Computed values

According to rev-vdW-DF2, the reaction Ru(CO)3* → Ru(CO)2* + CO* on Al/Ru-terminated RuAl(110) (remark: this method puts whole depositions too far uphill) has a ΔE of reaction with adsorbates at infinite separation of -0.23 eV.
According to rev-vdW-DF2, the reaction Zr(MeCp)(CH3)* → Zr(CH3)* + (MeCp)* on Si-terminated ZrSi2(021) (axes c < a < b) (remark: this method puts whole depositions too far uphill) has a ΔE of reaction with adsorbates at infinite separation of 1.19 eV.
According to r2SCAN+rVV10//rev-vdW-DF2, H loss from cyclo[CCCHCHCHCH]* to the surface, giving cyclo[CCCCHCHCH]* + H*, on Si/Ti-terminated Ti$_{5}$Si$_{3}$(0001) (remark: not checked against measurements; run without spin, with rev-vdW-DF2's change with spin added; the program warned about an electronic state) has a ΔE of reaction with adsorbates at infinite separation of -0.86 eV.
According to r2SCAN+rVV10//rev-vdW-DF2, the reaction CH3C(O)2CHC(C)O* → CH3C(O)2CHCO* + C* on Ir(100) (remark: not checked against measurements) has a ΔE of reaction with adsorbates at infinite separation of -0.97 eV.
According to PBE0-D3(BJ) on r2SCAN+rVV10 geometries, the reaction Al-O + NH3 → Al-NH2 + H-O of one molecule with one Al-O bond in a-Al$_{3}$O$_{3}$N (at one 1.78 Å bond picked for a low transition state and for a low product, with the attacked Al bonded to 4 O and 1 N, and the leaving O to 3 Al at angles of 131° and 134° to the bond) (remark: the same calculation in r2SCAN+rVV10 missed its lab check on reaction energies; a learned potential made the glass; other bonds change too; the search is unsure in glasses with a metal; the attacked bond doesn't fully break) has an E(product) − E(empty glass) − E(free molecule) of -0.13 eV.
According to RPBE//r2SCAN+rVV10, the reaction F* + H* → HF(g) (recombinative desorption) at two neighbouring top atoms (Ge-F and Ge-H) on otherwise H-terminated Ge(111) (lateral cell area of 1.25 nm²) (remark: not checked against measurements) has a reaction energy to the separated products of 1.41 eV, a reaction energy with products still adsorbed of 1.31 eV and a ΔE$_{des}$ of the gaseous product of 0.11 eV.
According to r2SCAN+rVV10, the reaction AlMe2Cl → AlMeCl* + Me* (dissociative adsorption) on clean ($\bar{1}$11) face of m-HfO$_{2}$ (lateral cell size 1.31 nm²) (remark: not checked against measurements; other bonds change too) has a relative energy of the product (non-interacting reactants taken as zero) of -2.36 eV.
At the r2SCAN+rVV10//rev-vdW-DF2 level, the reaction Ir(C$_{2}$H$_{4}$)* → Ir* + C$_{2}$H$_{4}$* on Al/Ir-terminated IrAl(110) precovered with 5.9 AlCl per nm² (lateral cell area: 1.02 nm²) (remark: this method puts whole depositions too far uphill; an adsorbed state may be short-lived) shows a ΔE of reaction with adsorbates at infinite separation of 0.44 eV.
According to r2SCAN+rVV10//rev-vdW-DF2, the splitting of surface-bound Ta(CH$_{3}$O)$_{5}$(NH) into surface-bound Ta(CH$_{3}$O)$_{5}$ and NH on the nitrogen-terminated (10$\bar{1}$1) face of the epsilon phase of TaN (remark: this method puts whole depositions too far uphill) has a ΔE of reaction with adsorbates at infinite separation of -0.93 eV.
According to rev-vdW-DF2, SiHCl$_{3}$* → SiHCl$_{2}$* + Cl* on O-precovered, Si-terminated tetragonal MoSi$_{2}$(112) (12.1 O/nm²) (lateral cell area: 1.24 nm²) (remark: not checked against measurements; the surface itself rearranges; the layer has a lower arrangement that the search missed; may include a further rebuilding of the surface) has a ΔE of reaction with adsorbates at infinite separation of -0.11 eV.
According to RPBE//r2SCAN+rVV10, the reaction O-H* + O-Zr(NEtMe)3* → (O)2Zr(NEtMe)2* + HNEtMe (later ligand exchange; following O-H* + Zr(NEtMe)4 → O-Zr(NEtMe)3* + HNEtMe; the grafted Zr is bonded to one O and one OH of the surface) on OH-covered a-Ta$_{2}$O$_{5}$ with 4.7 OH nm⁻² (lateral cell area of 1.27 nm²) (remark: not checked against measurements; may be largely strain; one patch of a glass that a learned potential made) has a reaction energy to the separated products of -1.14 eV, a reaction energy with products still adsorbed of -0.96 eV and a ΔE$_{des}$ of the gaseous product of -0.18 eV.
According to rev-vdW-DF2, CH$_{3}$CH(a) → CH$_{2}$CH(a) + H(a) on the Al-terminated (10$\bar{1}$1) face of Ni$_{2}$Al$_{3}$ (remark: not checked against measurements) has a ΔE of reaction with adsorbates at infinite separation of 0.18 eV.
At the r2SCAN+rVV10 level, the etch step (*Ge)2GeCl2 → the surface without it + GeCl2(g) (GeCl2 leaving; once the site has reacted with 1 HCl) on dimerized Si$_{0.5}$Ge$_{0.5}$(100)-(2×1) with all dimer atoms singly capped by chlorine (at the Ge that starts bonded to Cl at 2.17, Cl at 2.18, Ge at 2.45 and Ge at 2.46 Å, whose 2.45 Å bond breaks, whose 2.46 Å bond breaks, 1.22 nm² cell) (remark: this method missed its lab check on desorption; includes the strain of a crowded layer; one random arrangement of the alloy) shows a reaction energy to separated products of 1.83 eV and an E$_{des}$ of the gaseous product of 0.51 eV.
According to r2SCAN+rVV10, the reaction H2(g) + Cl* → H* + HCl(g) (exchange with a surface group; the molecule's H atom bonds to the surface group's Cl atom, and the rest of the molecule stays on the surface) at a surface In atom on otherwise clean A-face InP(111) in the 2×2 reconstruction (H adsorbed on a neighbouring P atom, 1.80 nm² slab cell) (remark: not checked against measurements) has a reaction energy from separated reactants to separated products of 1.33 eV.
At the rev-vdW-DF2//r2SCAN+rVV10 level, the ligand transfer F* + TiCl4 → Cl* + TiFCl3, which hands Cl to the added Zn atom (originally bonded to 5 F) on ZnF$_{2}$ (110) with one ZnF$_{2}$ unit added (A = 1.65 nm² per surface cell) (remark: not checked against measurements; the product has a lower form) shows an energy of the separated products relative to the most strongly bound state found of 1.21 eV.
According to r2SCAN+rVV10, the reaction Si-H + H2 → Si-H + H2 of one molecule with one Si-H bond in amorphous silicon nitride with excess silicon and 13 at.% incorporated H (SiN:H, simulated as Si$_{52}$N$_{56}$H$_{16}$) (for a single site chosen for its low-energy product, bond length 1.48 Å, the Si under attack bound to 2 H and 2 N and the departing H to 1 Si) (remark: this method missed its lab check on reaction energies; the glass is a bond-switching model; an exchange, so it measures only a rearrangement of the glass) has a reaction energy E$_{rxn}$ (w.r.t. the isolated molecule and bare glass, by-product outgassed, negative if downhill) of 0.00 eV.
According to RPBE//r2SCAN+rVV10, the reaction H* + H* → H2(g) (recombinative desorption) at two top atoms that face each other across a trough (Si-H and Si-H) on H-covered Si(110) (1.25 nm² cell) (remark: not checked against measurements) has a reaction energy to the separated products of 2.05 eV, a reaction energy with products still adsorbed of 2.06 eV and a ΔE$_{des}$ of the gaseous product of 0.00 eV.
According to RPBE//rev-vdW-DF2, the HfSi(210) surface reaction HfF$_{3}$* → HfF$_{2}$* + F* (Si-terminated slab, cell edges b < c < a) (remark: this method puts whole depositions too far uphill) has a ΔE of reaction with adsorbates at infinite separation of 0.82 eV.
According to PBE0-D3(BJ) on r2SCAN+rVV10 geometries, the reaction La-O + CH3OH → La-OCH3 + H-O of one molecule with one La-O bond in a-La$_{2}$Si$_{2}$O$_{7}$ (one 2.36 Å bond, chosen for its low-lying saddle point, between the attacked La (bonded to 6 O) and the leaving O (bonded to 1 Si and 2 La, at 101° and 165° to the bond)) (remark: the same calculation in r2SCAN+rVV10 missed its lab check on reaction energies; a learned potential made the glass; other bonds change too; the search is unsure in glasses with a metal) has an E(product) − E(empty glass) − E(free molecule) of -0.69 eV.
According to rev-vdW-DF2, I migration from adsorbed ZrI$_{4}$ to adsorbed Al(CH$_{3}$CH(CH$_{2}$)CH$_{3}$)2 to give Al(CH$_{3}$CH(CH$_{2}$)CH$_{3}$)2I* + ZrI$_{3}$* on Al-terminated D023-ZrAl$_{3}$(110) (remark: this method puts whole depositions too far uphill) has a ΔE of reaction with adsorbates at infinite separation of 0.45 eV.
At the RPBE//r2SCAN+rVV10 level, the etch step *InCl + HCl(g) → *InCl-Cl + H (on 1 As) (HCl splitting its H-Cl bond; once the site has reacted with 1 HCl) on bare (110)-oriented In$_{0.5}$Ga$_{0.5}$As substrate (1.46 nm² slab model) (remark: not checked against measurements; other bonds change too; the alloy is an ordered stand-in; the product isn't quite the equation's) shows an E$_{rxn}$ (product minus isolated reactants) of -0.45 eV.
According to rev-vdW-DF2 on r2SCAN+rVV10 geometries, the reaction Hf-N + HCl → Hf-Cl + H-N of one molecule with one Hf-N bond in a-Hf$_{2}$Si$_{2}$O$_{5}$N$_{2}$ (typical-bond average, N = 3) (remark: the same calculation in r2SCAN+rVV10 missed its lab check on reaction energies; a learned potential made the glass; the search is unsure in glasses with a metal; many such bonds gave no path; at some sites the attacked bond doesn't fully break; at some sites it includes a lasting rearrangement of the glass) has an E(product) − E(empty glass) − E(free molecule) of 0.67 eV.
According to rev-vdW-DF2//r2SCAN+rVV10, the ligand transfer F* + Si(CH3)4 → CH3* + SiF(CH3)3, which hands CH3 to a top Ga atom (originally bonded to 3 N and 3 F) on GaN(0001), with three F for every four top Ga atoms (1.40 nm² cell) (remark: not checked against measurements; other bonds change too; the polar slab has an unscreened field) has an energy of the separated products relative to the most strongly bound state found of 1.15 eV.
According to RPBE//rev-vdW-DF2, the Si$_{3}$H$_{8}$* + F* → SiH$_{3}$SiH$_{2}$SiH$_{2}$* + HF* reaction on the (131) facet of C54-phase TiSi$_{2}$ (Si/Ti-terminated, a < b < c) (remark: not checked against measurements; a bond is so stretched that an adsorbate may be little more than its pieces) has a ΔE of reaction with adsorbates at infinite separation of 0.71 eV.
According to rev-vdW-DF2//r2SCAN+rVV10, the reaction O-H* + (O)2TaCl3* → (O)3TaCl2* + HCl (later ligand exchange; following O-H* + TaCl5 → O-TaCl4* + HCl and then O-H* + O-TaCl4* → (O)2TaCl3* + HCl; the grafted Ta is bonded to two O and one OH of the surface) on hydroxylated Al$_{2}$O$_{3}$(0001) of the α phase, with 15.3 bridging OH groups per nm² (lateral cell size 1.37 nm²) (remark: not checked against measurements) has a reaction energy to the separated products of 1.40 eV, a reaction energy with the products still adsorbed of 0.88 eV and an energy required to desorb the gaseous product of 0.51 eV.
According to RPBE//rev-vdW-DF2, Si$_{3}$H$_{8}$* + Cl* → SiH$_{3}$SiH$_{2}$SiH$_{2}$* + HCl* at the Si-terminated (110) facet of Mo$_{3}$Si with 8.9 Cl per nm² already preadsorbed (lateral cell area: 1.35 nm²) (remark: not checked against measurements; the layer rearranges into a higher form than its reference, and a lower one may exist; the surface itself rearranges; an adsorbed state may be short-lived) has a ΔE of reaction with adsorbates at infinite separation of 0.42 eV.
At the rev-vdW-DF2 level, the reaction CH3OH* → CH3* + OH* on Ru(0001) precovered with 9.8 CO per nm² (1.02 nm² cell) (remark: not checked against measurements) shows a ΔE of reaction with adsorbates at infinite separation of -0.30 eV.
According to HSE06-D3(BJ)//r2SCAN+rVV10 with a ωB97M-V cluster correction, the etch step (*Si)3CH + OH(g) → (*Si)3C• + H2O(g) (OH• taking H) on fully H-passivated 4H-SiC(000$\bar{1}$) surface, with one H bonded to every outermost C atom (A = 0.98 nm² per surface cell) (remark: not checked against measurements; on the hexagonally stacked one of this polytype's two terraces) has a reaction energy from the separated reactants to the separated products of -0.78 eV, a final-state energy before desorption, relative to the separated reactants of -1.06 eV and an energy change on desorption of the gaseous product of 0.28 eV.
According to rev-vdW-DF2, the reaction Al(C2H5)2(dmap)* → Al(C2H5)2* + dmap* on Al/Cu-terminated η2-CuAl(001) (axes b < c < a) (dmap: 1-dimethylamino-2-propoxide) (remark: this method puts whole depositions too far uphill) has a ΔE of reaction with adsorbates at infinite separation of 0.33 eV.
At the PBE0-D3(BJ) on r2SCAN+rVV10 geometries level, the reaction Ti-O + HF → Ti-F + H-O of one molecule with one Ti-O bond in a-SrTiO$_{3}$ (lowest identified by screening such bonds) (remark: the same calculation in r2SCAN+rVV10 missed its lab check on reaction energies; a learned potential made the glass; the search is unsure in glasses with a metal; the attacked bond doesn't fully break) shows an E(product) − E(empty glass) − E(free molecule) of -2.16 eV.
At the rev-vdW-DF2 on r2SCAN+rVV10 geometries level, the reaction Al-O + HF → Al-F + H-O of one molecule with one Al-O bond in a-LaAlO$_{3}$ (lowest identified by screening such bonds) (remark: the same calculation in r2SCAN+rVV10 missed its lab check on reaction energies; a learned potential made the glass; the search is unsure in glasses with a metal; the attacked bond doesn't fully break) shows an E(product) − E(empty glass) − E(free molecule) of -1.78 eV.
According to optB88-vdW//rev-vdW-DF2, CH$_{3}$CH$_{2}$I* dissociating into CH$_{2}$CH$_{2}$I* and H* on Mo (110) precovered with 1.1 methylbenzene per square nanometre (lateral cell area: 1.75 nm²) (remark: not checked against measurements; an adsorbed state may be short-lived) has a ΔE of reaction with adsorbates at infinite separation of 0.20 eV.